## NiAs-type VTe, (10-11) slab, slab: large
r²SCAN results
Ead of H using r²SCAN: 0.21 eV

## Zn2Ni4FeB2As [P4/mbm], (110) slab, slab: large
r²SCAN results
Ead of H using r²SCAN: -0.11 eV
CO adsorption energy (r2SCAN): -1.14 eV
E_ads(H) − E_ads(CO) (r²SCAN): 1.04 eV

## Hf6Sc5N12 [C2/m], (40-1) slab, slab: large
r²SCAN results
Ead of H using r²SCAN: -0.41 eV

## Zn2Hf2GeSi [I4mm]
r²SCAN results
remark: −0.50 eV and −0.05 eV on other faces
Ead of H using r²SCAN: -0.04 eV